Computed values

Calculations on nickel at the aluminum position in tetragonal AgAlSiS4 (I-4) (1 in every 5 substituted) with HSE06 yield a calculated widest band gap in the vicinity of the Fermi level of 2.497 eV, a calculated E_LUMO − E_HOMO of 1.277 eV, a net spin magnetic moment per cell of 3 μB and a maximum local spin moment of 1.600 μB.

With r2SCAN, we obtain for mercury at the zinc position (next to 4 Ta and 8 Zn) in tetragonal TaCuZn2 (P4mm) (1 in every 16 substituted) an average DOS within approximately ±0.4 eV of the Fermi level of 0.388 states/eV per atom.

Calculations on gold at the mercury position in monoclinic RbHgSbSe3 (P2_1/c) (1 in every 4 substituted) with PET-OMAD-S (machine-learned potential) yield a ΔE_sub of 0.76 eV.

With r2SCAN, we obtain for the neutral palladium vacancy (site 1 of 3) in orthorhombic Pd5CuSn2 (Pbam) (32-atom simulation cell, with respect to the elemental phases) an E_f of 1.17 eV.

Calculations on tungsten at the aluminum position (next to 8 Al and 4 Ti) in tetragonal TiAl2 (I4_1/amd) (1 in every 16 substituted) with BEEF-vdW yield an average DOS within approximately ±0.4 eV of the Fermi level of 0.508 states/eV per atom.

Calculations on the neutral zinc vacancy (site 4 of 8) in trigonal Zn2SeTe (P3m1) (simulation box of 48 atoms) with r2SCAN+D3(BJ)-ATM (remark: doubtful: the moment doesn't fit the electron count, so bands are partly filled on this k-mesh) yield a net spin magnetic moment per cell of 1.066 μB and a maximum local spin moment of 0.128 μB.

With HSE06, we obtain for the (11-20) surface of trigonal KCaBiI6 (P312) (11.8 Å thick layer) a calculated E_gap of 2.77 eV.

Calculations on the (0 1 0) surface of orthorhombic Ag3GaAl2 (Pmmn) (17.5 Å thick layer) with HSE06 yield a calculated E_gap of 0.00 eV.

Calculations on the (1 0 0) surface of tetragonal CsCdAs (P4/nmm) (9.2 Å thick layer) with HSE06 yield a surface formation energy of 0.34 J/m².

With HSE06, we obtain for sulfur at the oxygen position in orthorhombic CaScAsO (Pmma) (1 in every 8 substituted) (remark: doubtful: it includes the strain energy of another functional's geometry) a ΔE_sub of 3.45 eV.

Calculations on Sc3Au4 (I4/mmm) with r2SCAN yield a cell volume per atom of 19.4 Å^3/atom.

Calculations on zirconium at the scandium position in rhombohedral Sc3RhPt3 (R-3) (3.33% Zr substitution) with r2SCAN yield an average DOS within approximately ±0.4 eV of the Fermi level of 0.469 states/eV per atom.

Calculations on a thin film exposing the (110) face of MnBiO4 (about 8 Å thick, orientation given in the ordered crystal's axes, with sulfur in place of the outermost oxygen) with PBEsol yield a net magnetic moment μ of 0.33 μB per atom.

With HSE06, we obtain for orthorhombic RbLiCl2 (Cmcm) a cell length a of 4.148 Å, a lattice parameter b of 14.50 Å and a unit-cell edge length c of 7.262 Å.

With HSE06+D3(BJ), we obtain for chlorine at the tellurium position (site 4 of 4) in trigonal Sb4AsTe7 (P-3m1) (3.57% Cl substitution) an average DOS within approximately ±0.4 eV of the Fermi level of 0.324 states/eV per atom.

With SCAN, we obtain for monoclinic CdSn5Te2S4 (C2/m) (remark: doubtful: the gap is so narrow that the bands may be crossed or inverted) a calculated E_gap of 0.10 eV.